Computed values

[ωB97M-V//r2SCAN+rVV10] MoO2Cl2 adsorbed on amorphous InGaZnO4 with 6.9 OH per nm², coverage 0.86 per nm², reacted: split into MoO2Cl (on O) and Cl (on Ga), 1 Mo-Cl bond opened (remark: not checked against measurements; one small patch, and a learned potential made the glass; the surface is metastable, as it has a lower form; other products may be lower): reactive adsorption energy from the gas (negative if exothermic) = -2.28 eV